DFT results

hydroxylated monoclinic HfO2(-111), with 2.3 terminal OH and 2.3 bridging OH per nm², C atom (in C5MoO5; bonded to O and Mo; C-O 1.15 Å, C-Mo 1.97 Å) of the adsorbed product of the step Mo(CO)6 → Mo(CO)5* + CO, coverage 0.76 per nm² by HSE06 ΔSCF on r²SCAN+rVV10 geometries (remark: its lab check passed, but had no case like this; the product may have lower forms) -> core-level C 1s binding energy (from the vacuum level of the adsorbate-free surface, calibrated to one measured line) 291.87 eV
[VOCl2(H2O)3]⁺(aq) = [VOCl2(OH)(H2O)2](aq) + H⁺(aq) by ωB97M-V/SMD//B3LYP-D4 with no outer waters and a literature proton hydration energy (remark: this method missed its lab check; the method's mean absolute error on like measurements is 4.1 log units) -> pKa at 25 °C -14.0, standard Gibbs energy of reaction at 25 °C -79.8 kJ/mol
H-terminated Si0.5Ge0.5(100)-(2×1) (one H per dimer atom) after adsorption of 6.5 O atoms/nm², reaction H2O(g) → O(surface) + H2(g), simulation cell with a 1.23 nm² cross-section parallel to the surface by r²SCAN+rVV10 (remark: this method missed its lab check on metals; a rebuilt layer, which a real surface needn't reach; one random arrangement of the alloy) -> mean reaction energy (from zero up to this coverage) -1.36 eV
clean (110) surface of molybdenum, surface Mo atom (bonded to 10 Mo, and to Al of the adsorbate; level with the adsorbate-free surface's top heavy atom; one of 2 alike) beside the adsorbed product of the step AlMe2* → AlMe* + Me* (earlier: AlMe3 monomer dissociates at its bond to Me), surface coverage 0.89 nm⁻² by r²SCAN on r²SCAN+rVV10 geometries (remark: the product may have lower forms) -> Bader charge of Mo (ground state) -0.41 e, Bader charge of Mo (with the core hole, counting its charge) -0.87 e, range of the initial-state Mo 3d5/2 shifts over the like atoms (highest less lowest) 0.25 eV
tetragonal copper dialuminide [I4/mcm], substitutional-interstitial Ti-O pair (Ti on the Al site), θ phase structure, 96-site supercell, 2.05 Å apart, sharing no host neighbours, O beside 3 Al by r2SCAN -> shortest O-Al distance 1.87 Å
conversion of MoH2* and H* into MoH* and H2* over the silicon-terminated (10-11) facet of hexagonal MoSi2 by harmonic transition-state theory on r²SCAN+rVV10//rev-vdW-DF2 (remark: the same calculation in rev-vdW-DF2 missed its lab check on barriers; the surface itself rearranges; an adsorbed atom has sunk below the surface; the saddle is only one stage's, and another may be higher; DFT didn't follow the whole path) -> log10 of the forward rate constant in s⁻¹ (200 °C, per site at unit coverages) 3.3, log10 of the forward rate constant in s⁻¹ (300 °C, per site at unit coverages) 5.2, log10 of the forward rate constant in s⁻¹ (400 °C, per site at unit coverages) 6.4
cubic wolfram [Im-3m], fluorine displaced off-center from the tungsten lattice site by r2SCAN -> relaxation volume (216-site supercell) -1.8 Å³, distance from the defect atom to the nearest W atom 2.19 Å, displacement of the F defect atom from the center of its site 1.05 Å, Bader charge of the F defect atom -0.79 e
Σ27 (552)[1-10] symmetric tilt grain boundary in bcc Ta by r2SCAN (remark: not checked against measurements; may depend on the cell's size) -> work of separation to the crystal's plain, relaxed faces 4.31 J/m²
4H-SiC [P63mc], Ta on C's site, 4H polytype, quasi-cubic (k) C site, charge +1, Ta relaxed off the site, no free-carrier scattering, 1e20 defects/cm³, averaged over directions by HSE06 (partly with r²SCAN force constants) + T-matrix and Boltzmann transport (remark: the same calculation in r2SCAN missed its lab check on dopants that give free carriers; the defect's scattering is probably a little low; from a small supercell, whose images affect the defect strongly) -> lattice thermal conductivity at 300 K (free paths limited by boundaries to 20 nm) 21.1 W/(m K), lattice thermal conductivity at 300 K (free paths limited by boundaries to 100 nm) 37.4 W/(m K), lattice thermal conductivity at 300 K (free paths limited by boundaries to 1000 nm) 52.9 W/(m K)
F-terminated rutile TiO2(110) with terminal and bridging fluorine densities of 5.2 and 5.2 nm⁻², respectively, etch step *TiF2 + HCl(g) → *TiF2-Cl + H (on 1 O) (HCl splitting its H-Cl bond), 1.15 nm² cell, site where one titanium atom initially has bonds of 1.86, 1.90, 1.90 and 2.02 Å to oxygen and 1.97 and 1.97 Å to fluorine by HSE06-D3(BJ)//r²SCAN+rVV10 (remark: not checked against measurements; a lower path may exist; a surface atom is also pulled from its site; sensitive to the slab's thickness; the surface is metastable, as it has a lower form) -> activation barrier (from the adsorbed state) 1.46 eV, transition-state energy (relative to the separated reactants) 1.21 eV, reverse barrier 0.39 eV, overall barrier (largest rise from any state to a later one) 1.46 eV
wurtzite-structure AlN with an overall cation-site Sc fraction of 41.7% and the dopants placed only in every other basal plane, σ = 0, Al28Sc20N48 supercell by PBEsol (remark: the same calculation in r2SCAN+rVV10 missed its lab check) -> electromechanical coupling kt² 17.8 %
SiO2 on Si(001), Si dangling bond (backed by three Si, a model of the Pb1 centre) near the interface, 0.6 Å into the Si from interface 2, total charge 0, reaction: Si-H + H2O → Si-OH + H2 by HSE06 (remark: one path at one site in one model; the products have a lower arrangement; not checked against measurements) -> energy of the final state relative to the neutral passivated site alone and H2O in the gas 0.14 eV
one Pd atom on free-standing monolayer 1H-MoS2 with O in place of both S atoms of one column, where it lands by r²SCAN+rVV10 -> Bader charge of Pd 0.25 e, Hirshfeld moment of Pd 0.00 μB, net spin moment 0 μB, shortest Pd-S distance 2.26 Å, shortest Pd-Mo distance 2.84 Å
the gas-phase dissociative electron attachment e⁻ + MnOF → MnF⁻ + O by PBE0-D3(BJ)//ωB97X-D3(BJ) (remark: not checked against measurements) -> thermochemical threshold energy at 0 K 2.93 eV
the reaction Ru(C2H5)(CO)2* → Ru(C2H5)(CO)* + CO* on Ru(10-15) by optB88-vdW//rev-vdW-DF2 (remark: this method puts whole depositions too far uphill) -> reaction energy (each species adsorbed separately) -0.11 eV
a free-standing (001) film of 4 cation layers cut from polar orthorhombic (Pca21) Hf0.5Zr0.5O2, polar axis c, Hf and Zr in alternate planes, with 2 H2O taken up on each face per 26 Å² cell, faces named by its polarization as cut by r²SCAN+rVV10 (remark: this method missed its lab check; the film left that phase as it relaxed, and what it became depends on the search; rough, as the bare film leaves this phase) -> energy change from the bare film (per H2O taken up, negative if favorable) -1.597 eV